formula	method	remark	separation work [J/m^2]
rhombohedral TlSbTe2(01-12) with a tetragonal Sn(100) overlayer	r²SCAN+rVV10	this method failed a lab check: work of separation	0.491